luzonite Ga3AlAs4 [P-43m], substitutional Li impurity at the Al site (Li(Al)), atomically ordered alloy | r2SCAN (remark: this charge state isn't settled) | distance between Li and its nearest neighbor As in the -1 charge state 2.42 angstrom | displacement of Li from the lattice site in charge state -1 0.05 angstrom